Calculated properties

Calculations on the V_Si–P complex in CoSi (space group #198) (P adjacent to 7 Co and 6 Si) with r²SCAN (remark: not checked against measurements) yield a binding energy Eb between the vacancy and the P interstitial (zero-point vibrations omitted, positive if binding is favourable) of 8.14 eV and an E_bind(P_i–vacancy) incl. ZPE (attraction positive) of 8.15 eV.

With r²SCAN+rVV10+SOC, we obtain for titanium substituting for tungsten in a free-standing 2H Janus WSSe single layer (remark: such values missed their lab check) a (-/0) defect level above the top of the valence band of 0.55 eV, a (-/0) defect level below the bottom of the conduction band of 1.03 eV, a position of the 0/-1 defect transition level relative to E_vac of -4.88 eV, a (2-/-) defect level above the top of the valence band of 1.47 eV, a (2-/-) defect level below the bottom of the conduction band of 0.11 eV and a position of the -1/-2 defect transition level relative to E_vac of -3.96 eV.

Calculations on a complex of a hafnium dopant on a silicon site and a hafnium dopant on a silicon site in alpha-quartz SiO₂ (space group #154) (minimum-energy configuration at every charge state) with DD-r²SCAN (remark: depends on the cell's size; not checked against measurements) yield a relaxation volume at charge +1, Fermi level at the top of the valence band of 19.7 Å^3 and a defect relaxation volume in charge state +1 at EF = E_CBM of 40.4 Å^3.

With PBEsol, we obtain for Sc/V co-substituted Pca2₁ HfO₂ (Sc on 9.38% of cation sites, V on 9.38% of cation sites) (stress-free, one Hf₂₆Sc₃V₃O₆₄ SQS, homogeneous ferroelectric reversal, oxygen shifting across the cation planes via the Pbcm phase) (remark: the same calculation in r2SCAN+rVV10 missed its lab check; real films switch at far lower fields) an intrinsic coercive field from the maximum slope of the switching path, forward of 14.9 MV/cm and an intrinsic switching field from the maximum slope of the energy path, backward of 12.9 MV/cm.

With r²SCAN+rVV10, we obtain for the reaction O-H* + O-Sn(OMe)3* → (O)2Sn(OMe)2* + MeOH (later ligand exchange; following O-H* + Sn(OMe)4 → O-Sn(OMe)3* + MeOH; the grafted Sn is bonded to one O and one OH of the surface) on hydroxylated rutile SnO₂(110) with 4.7 terminal OH and 4.7 bridging OH per nm² (1.29 nm² surface cell) (remark: this method missed its lab check on barriers; a lower path may exist; sensitive to the slab's thickness; the starting surface has a lower form) an energy barrier of 0.51 eV, a ΔE‡_rev (adsorbed products) of 0.36 eV and a maximum uphill energy along the full pathway through desorption, from any state to any later one of 1.06 eV.

Calculations on the reaction RuCp2* → Ru(Cp)* + (Cp)* on Al-terminated RuAl(100) precovered with 22.3 Ru per nm² (surface cell area 1.61 nm²) with harmonic transition-state theory on optB88-vdW//rev-vdW-DF2 (remark: the same calculation in rev-vdW-DF2 missed its lab check on clean surfaces' barriers; the program warned about an electronic state; the search may have missed a lower arrangement of the layer; may be too fast, as any rise to the separated fragments isn't counted) yield a log10 of the reactive sticking coefficient at 300 °C of 0.0.

Calculations on a (001) superlattice of rock-salt MgO and ZnO (1 and 1 cation planes in turn, stress-free) with LDA (remark: not checked against measurements) yield an energy with respect to 0.5 rock-salt MgO + 0.5 wurtzite ZnO of 91.3 meV per formula unit.

Calculations on *CH₃OH → *CH₃O + *H on Rh(211) predosed with chlorine to 5.6 atoms nm⁻² (surface cell area 1.07 nm²) with harmonic transition-state theory on optB88-vdW//rev-vdW-DF2 (remark: the same calculation in rev-vdW-DF2 missed its lab check on clean surfaces' barriers) yield a log10(kf/s⁻¹) at 200 °C of 4.3, a log10(kf/s⁻¹) at 300 °C of 5.8, a log10(kf/s⁻¹) at 400 °C of 6.8 and a log10 of the reverse rate constant in s⁻¹ at 300 °C, per site at unit coverages of 8.5.

Calculations on gaseous SeH(NEt2) (name: (diethylamido)hydridoselenium) with ωB97X-D3(BJ) yield a central atom–ligand distance d(Se–H) of 1.485 Å, an interatomic distance d(Se-N) of 1.838 Å and a H-Se-N bond angle of 98 °.

With r²SCAN+rVV10, we obtain for the etch step (*N)2SiF2 + HF(g) + H2O(g) → (*N)SiF3 + *NH + H2O(g) (HF breaking the Si-N back bond, with H2O as the proton's relay; once the site has reacted with 1 HF) on amorphous Si₃N₄ slab bearing 4.3 NH₂ and 4.3 NH per square nanometer of surface (at the Si atom initially bonded to two F (1.59, 1.60 Å) and two N (1.71, 1.73 Å), 1.71 Å bond cleaved, 1.16 nm² surface cell) (remark: not checked against measurements; a proton is already shared or passed in the adsorbed state; one patch of a glass that a learned potential made; one site of one small amorphous model; the surface is metastable, as it has a lower form) an energy of co-adsorption of both molecules prior to reaction (exothermic negative) of -1.46 eV.

With r²SCAN+rVV10, we obtain for Cu/ML-WSe₂ (single adatom) at 1.5% biaxial tension (remark: this method missed its lab check on barriers) an Ed (hopping, easiest direction) of 0.269 eV.

Calculations on the dissociation of adsorbed N₂H₄ into 2 adsorbed NH₂ on Ir(211) at an acac precoverage of 1.6 nm⁻² (1.82 nm² cell, acac: acetylacetonate) with r²SCAN+rVV10//rev-vdW-DF2 (remark: the same calculation in rev-vdW-DF2 missed its lab check on clean surfaces' barriers; the layer has a lower arrangement that the search missed; the layer rearranges into a higher form than its reference, and a lower one may exist; the search may have missed a lower arrangement of the layer) yield an activation energy of the reverse reaction from the separately adsorbed products of 2.71 eV.

With rev-vdW-DF2//r²SCAN+rVV10, we obtain for SiMe3Cl adsorbed on Ge(111), with one H on each top Ge atom (molecular adsorbate, areal density 0.80 nm⁻²) (remark: not checked against measurements) an adsorbate binding energy Eb (more negative = stronger binding) of -0.27 eV.

With r²SCAN with HSE06 band edges, we obtain for an iridium dopant on a tungsten site in WO₃ (space group #14) (Δμi = 0 for all elements, relative to the elemental phases) (remark: not checked against measurements) an E_form (EF at midgap) of 7.61 eV and a favoured charge state with the Fermi energy at the middle of the band gap of 0.00 e.

Calculations on a complex of a phosphorus dopant on a silicon site and a phosphorus dopant on a silicon site in hafnon (HfSiO₄) (charge 0, C1 symmetry, atom: the defect's P with the shorter distance to its nearest O, with 4 O as neighbours) with r²SCAN (remark: the structure may be metastable in r2SCAN) yield a largest principal self-force constant with all other atoms frozen of 75.3 eV/Å², an on-site force constant along the intermediate principal axis (all other atoms fixed) of 57.2 eV/Å² and an on-site IFC (softest axis, other atoms fixed) of 55.9 eV/Å².

Calculations on SiH₂Cl/C54-TiSi₂(111) (Si termination, CH₃CH(CH₃)O precoverage 4.4 nm⁻²) (surface cell area 1.36 nm²) with rev-vdW-DF2 (remark: this method missed its lab check on clean surfaces; the surface itself rearranges; the layer rearranges into a higher form than its reference, and a lower one may exist; the layer has a lower arrangement that the search missed; the search may have missed a lower arrangement of the layer) yield a formation energy w.r.t. SiH₄(g) + HCl(g) + H₂(g) of -0.36 eV and a shift in adsorption energy vs. the clean surface (positive if weaker) of 0.98 eV.

With binary-encounter-Bethe (BEB) theory on G0W0 levels//ωB97X-D3(BJ), we obtain for gaseous ZnEt(NHMe) (name: ethyl(methylamido)zinc) (remark: not checked against measurements) an incident electron energy at maximum ionization cross section of 79 eV.

With ωB97X-D3(BJ), we obtain for the product complex of the gas-phase silylation Hf(N(CH3)2)3Cp + SiH4 → Hf(N(CH3)2)2(SiH3)Cp + HN(CH3)2 (singlet state) a r(Hf–N) of the scissile bond of 2.43 Å, a Hf-N Mayer bond order (bond broken by the reaction) of 0.36, a r(H–Si) of the scissile bond of 2.68 Å, a H-Si Mayer bond order (bond broken by the reaction) of 0.00, a Hf–Si separation for the bond created by the reaction of 2.79 Å and a Mayer bond order of the Hf–Si bond formed in the reaction of 0.80.

Calculations on Si at the coincidence interface of Ru(0001) with β-Si3N4(0001) (one solute atom per 1.58 nm², matched at 25:3 surface cells, rotated by 30°, Si3N4 strained by 2.6% and 2.6%) with PBEsol (remark: the same calculation in r2SCAN missed its lab check; an idealized interface, with no sites tried inside the Si3N4; the fracture surfaces are metastable; includes a transfer of charge that parted faces wouldn't have) yield a Rice-Wang embrittlement energy per solute atom, signed negative for embrittlers and positive for cohesion enhancers, solute ending up on the Si₃N₄ fracture surface of 1.39 eV.

With PBEsol (partly with r²SCAN force constants) + T-matrix, we obtain for interstitial P in 4H-SiC (space group P63mc) (4H polytype, charge +3) (remark: not checked against measurements; the defect's scattering is probably a little low; a charged defect's resonance can depend on the cell's size; from a small supercell, whose images affect the defect strongly; the force constants are rough) a frequency of the lowest phonon-scattering resonance, sharp or broad, determined from scattering phase shifts of 7.0 THz.

With B3LYP-D4/C-PCM, we obtain for the intermediate in the aqueous cleavage of the Si-Ge bond of Si(GeH3)(OH)2-GeH3 (a cluster model of SiGe) by water (1 further explicit water, in pure water, direct path with no adduct; at this point: with the bond broken and a new group on the center) a d(Si–Ge) for the bond to the leaving group of 4.202 Å.

Calculations on an ordered monolayer of the phosphonic acid C11H26NO3P (R-PO(OH)2 → RPO3H* + H*, R = 11-aminoundecyl, H* on a surface anion) on bare AlN(101̄0) surface (packing density 2.59 molecules/nm², 2 per supercell) with rev-vdW-DF2 (remark: not checked against measurements; protons moved, so the layer isn't quite the equation's product) yield a monolayer formation energy per molecule from the uncoated substrate and the vapor (negative values favorable) of -7.29 eV and a ΔE_rxn per unit area (vs uncoated surface + gas, negative if exothermic) of -18.9 eV/nm².

With CCSD(T)//ωB97X-D3(BJ), we obtain for the gas-phase dissociation In(MeCp)Me → InMe + MeCp (remark: not checked against measurements) a BDE at 0 K of 1.13 eV.

With RPBE on r²SCAN+rVV10 geometries, we obtain for tetragonal (P4mm) PbTiO₃(001) sandwiched between short-circuited Fe(001) electrodes (ferroelectric thickness 17 cation layers, PbO terminal planes, bcc iron contacts strained to match the film, ideally abrupt interfaces, one domain) (remark: the same calculation in r2SCAN+rVV10 missed its lab check; carriers spilled into the film in r2SCAN+rVV10, so barriers and fields reflect a pinned band edge, not the interface; electrons in the film probably pin an interface's barrier; includes any change in the interface's bonding) a ΔΦB for electrons (P away from electrode − P toward electrode) of 0.67 eV.